With HSE06 hybrid DFT, we obtain for ZrTi4Co [P4/mmm] an electronic DOS in a window of about ±0.2 eV centered on the Fermi energy of 0.694 states/eV per atom, a near-EF spin polarization of -1.47 % and a largest local spin magnetic moment μ_spin of 1.587 Bohr magnetons.

Calculations on the (110) surface of NbW2Ge2Si4 [I4mm] (6.9 Å film) with r2SCAN meta-GGA yield an average nearest-neighbor distance of 2.563 angstrom, a height difference between the highest and lowest nuclei in the film of 4.935 angstrom and a minimum atomic pair distance r_min of 2.463 angstrom.